Calculated properties

crystal	case	functional	remark	O 1s core-level binding energy shift relative to the O average in the defect-free film [eV]
low-density amorphous structure of InGaZnO4 at 5.53 grams per cubic centimetre	O atom (neighbours Ga at 1.87 Å (which has 4 O), Ga at 2.04 Å (4 O), In at 2.16 Å (4 O); 1.81 Å from the defect) at an O vacancy (charge +2; the missing O was bonded to 3 In and 1 Ga; nearest metals Ga at 2.1 Å, In at 2.3 Å, In at 2.6 Å, In at 2.6 Å and Ga at 3.3 Å)	r²SCAN ΔSCF	not checked against measurements; a learned potential made the glass; includes a lasting rearrangement of the glass; without the cell's charged background, about 0.2 eV higher per unit of positive charge	0.81